Calculated properties

Formula	Space group	Case	Functional	Remark	Result
gaseous GaCl(AsH3)	-	name: (arsine)chlorogallium	ωB97X-D3(BJ)	-	Hirshfeld charge on the Ga atom 0.23 e; Hirshfeld charge on the Cl atom -0.31 e; Hirshfeld charge on the arsine ligand 0.08 e
gaseous SF5Cl	-	name: chloropentafluorosulfur	PBE0-D3(BJ)//ωB97X-D3(BJ)	not checked against measurements	vertical ionization energy 12.59 eV; vertical electron affinity 0.87 eV; anion vertical detachment energy 4.36 eV
gas-phase reaction CH2F2 → CHF + HF	-	-	ωB97M(2)//PBE0-D3(BJ)	the same calculation in ωB97M-V missed its lab check on main-group barriers; the saddle lies below the separated products	activation enthalpy at 298 K (one step) 328.1 kJ/mol
cubic Cu	Fm-3m, no. 225	substitutional-interstitial Si-O pair (Si on the Cu site), periodic simulation cell of 108 sites	r2SCAN	not checked against measurements; only an order of magnitude, with no vibrational entropy	log10 of the equilibrium pairing constant (the pairs' concentration over the product of the lone atoms', all per host atom, in dilute solution at 100 °C) 9.5; log10 of the equilibrium pairing constant (the pairs' concentration over the product of the lone atoms', all per host atom, in dilute solution at 400 °C) 5.6
CH3N(CH3)CH2C(CH3)O(ads) on NiSi(111) with Ni/Si termination	-	-	rev-vdW-DF2	-	shortest bond from adsorbate C to surface Si 1.99 Å; shortest bond from adsorbate O to surface Si 1.70 Å; shortest bond from adsorbate N to surface Si 2.02 Å; longest C-C bond length within the adsorbate 1.54 Å; C-O bond length within the adsorbate 1.44 Å; longest C-N bond length within the adsorbate 1.51 Å
cubic BN	F-43m, no. 216	antiphase boundary with (110) as its boundary plane, laterally shifted from the ideal geometry, n = 2×10²⁰ cm⁻³	LDA on r²SCAN geometries	not checked against measurements	fault energy 5982 mJ/m²
an adlayer of CHC on Mo(111)	-	1.2 nm² cell	RPBE//rev-vdW-DF2	the surface itself rearranges	mean formation energy per adsorbate (13.3 per nm², against CH4(g) and H2(g)) 3.62 eV
S substituting for W at the coincidence interface of tetragonal WSi2(110) with Si-terminated 3C-SiC(111)	-	substitutional on W (0.6 Å from the interface plane, one solute per 0.71 nm²), 4:9 commensurate cells, misorientation 0.2°, SiC strains -1.7% and -2.5%	r2SCAN	not checked against measurements; an idealized interface, with no sites tried inside the SiC; the solute relaxes over 1 Å off that site	segregation energy from a substitutional site in bulk WSi2 (negative if bound) -3.22 eV
gaseous RuBr(CO)2⁺	-	singlet, cation of: bromodicarbonylruthenium	ωB97X-D3(BJ)	-	Hirshfeld charge on the Ru atom 0.65 e; Hirshfeld charge on the Br atom 0.02 e; Hirshfeld charge on each carbonyl ligand 0.17 e
the gas-phase dissociation GeH3(OtBu)⁻ → GeH3⁻ + OtBu	-	-	ωB97M-V//ωB97X-D3(BJ)	not checked against measurements; the ion is at best metastable	dissociation energy at 0 K 1.40 eV
gaseous SiCl2(C2H4)⁻	-	doublet, rearranged, anion of: dichloro(ethylene)silicon	ωB97X-D3(BJ)	-	zero-point energy 1.466 eV
neutral K atom interacting with a neutral Bi atom in vacuum	-	interaction energy as a fraction of the bare internuclear repulsion, lowest state identified	scalar-relativistic r²SCAN	not checked against measurements; lacks spin-orbit coupling, which matters here	screening function (1.1 Å apart) 0.00662; screening function (1.2 Å apart) 0.00498; screening function (1.3 Å apart) 0.00374; screening function (1.4 Å apart) 0.00280; screening function (1.5 Å apart) 0.00209; screening function (1.6 Å apart) 0.00155